Cu3Y2AlO6 in C2/m was studied in optPBE-vdW (remark: doubtful: the cell and its end members may not have kept one structure), where its CuAlO2–CuYO2 mixing energy (R-3m endmembers as reference) equals 68.29 meV/atom. Within HSE06, Cu3YAl2O6 in C2/m (remark: doubtful: the cell and its end members may not have kept one structure) is found to have a CuAlO2–CuYO2 mixing energy (R-3m endmembers as reference) of 84.92 meV/atom.